Simulation summary

According to PET-OMat-S (machine-learned potential), MgSn₂Se₃ (space group Immm, orthorhombic) has a ΔEf of -0.66 eV/atom. According to BEEF-vdW, Cu₆SnWSe₈ (space group F4̄3m, cubic) (remark: doubtful: it includes the strain energy of another functional's geometry) has a ΔEf of -0.28 eV/atom. According to optB88-vdW, La₂CoGa₈ (space group P4/mmm, tetragonal) (+1% uniaxial strain along [100]) has a density of electronic states g(E) within roughly 0.4 eV on either side of the Fermi level of 0.431 states/eV per atom. According to rev-vdW-DF2, Mo₃SSe₃Te₂ (space group Cm, monoclinic) has a ΔEf of -0.44 eV/atom.